First-principles data

Ti3Zn7 in C2/m by DFT (r2SCAN) -> (ρλ)_max (worst transport axis) 26.3 ×10⁻¹⁶ Ω m², degree of transport spin polarisation 6 %